DFT results

compound & space group & case & theory & remark & surface energy σ [J/m2] \\
\hline
TaCoNi2 & I-4m2 & (100) surface, 7.2 Å film & HSE & doubtful: it includes the strain energy of another functional's geometry & 3.03 \\
AuFeSr$_2$O$_6$ & #148 & (11$\bar{2}$0) facet, 11.2 Å film & GGA-PBEsol & not the ground state & 0.64 \\
Al$_8$Ir$_2$W & #71 & (001) facet, 16.5 Å film & r2SCAN+SOC & doubtful: it includes the strain energy of another functional's geometry & 1.96 \\
HfLaAs$_2$ & #166 & (10$\bar{1}$0) facet, 9.2 Å film & PET-OMat-S (machine-learned potential) & - & 1.27 \\
Al$_3$AgY$_4$ & #123 & (110) facet, 12.6 Å film & PET-MAD-S 1.6 (machine-learned potential) & - & 1.17 \\
InPd$_2$Gd & #225 & (110) facet, 9.5 Å film & HSE & doubtful: it includes the strain energy of another functional's geometry & 0.88 \\
Sn$_2$BaGe$_2$ & #139 & (100) facet, 7.4 Å film & r²SCAN & - & 0.36 \\
Ta3W2Mo & P2/m & (100) surface, 8.4 Å film & optB88-vdW & doubtful: it includes the strain energy of another functional's geometry & 3.37 \\
InMg$_2$N & #166 & (11$\bar{2}$0) facet, 6.4 Å film & HSE & doubtful: it includes the strain energy of another functional's geometry & 1.19 \\
Ca3NiAl3Si2 & P-62m & (10-10) surface, 11.8 Å film & HSE & doubtful: it includes the strain energy of another functional's geometry & 1.12 \\
Mo$_6$Ta & #166 & (0001) facet, 6.4 Å film & vdW-DF2 & doubtful: it includes the strain energy of another functional's geometry & 2.65 \\
Zn$_6$AgAu$_8$ & #148 & (0001) facet, 10.6 Å film & r2SCAN+SOC & doubtful: it includes the strain energy of another functional's geometry & 0.81 \\
CoTi$_3$Si$_2$ & #58 & (001) facet, 11.2 Å film & GGA-PBEsol & - & 2.59 \\
Sn$_2$InCu & #123 & (110) facet, 9.1 Å film & HSE & doubtful: it includes the strain energy of another functional's geometry & 0.35 \\
ZnCu$_3$Ni$_4$ & #139 & (100) facet, 4.0 Å film & GGA-PBEsol & - & 1.98 \\
Al$_5$PdRh$_4$ & #123 & (110) facet, 4.2 Å film & SevenNet-0 (machine-learned potential) & - & 1.70 \\
SrMgAu & Pnma & (010) surface, 6.7 Å film & GGA-PBEsol & - & 0.76 \\
CuY$_2$Mg$_3$ & #194 & (10$\bar{1}$0) facet, 5.1 Å film & HSE & doubtful: it includes the strain energy of another functional's geometry & 0.93 \\
IrTiGe & #187 & (11$\bar{2}$0) facet, 6.4 Å film & r²SCAN & - & 2.01 \\
ZnCoRuTa & #216 & (110) facet, 8.5 Å film & BLYP & doubtful: it includes the strain energy of another functional's geometry & 1.84 \\
Tl2CrF6 & P-3m1 & (11-20) surface, 8.7 Å film & CHGNet 0.3.0 (machine-learned potential) & - & 0.11 \\
Ca4In2O & I41/amd & (001) surface, 6.8 Å film & DFT-LDA & doubtful: it includes the strain energy of another functional's geometry & 0.82 \\
MgIn2 & C2/c & (001) surface, 20.6 Å film & SevenNet-l3i5 (machine-learned potential) & doubtful & 0.37 \\
CuSrAsF & #129 & (101) facet, 11.0 Å film & HSE & doubtful: it includes the strain energy of another functional's geometry & 0.66 \\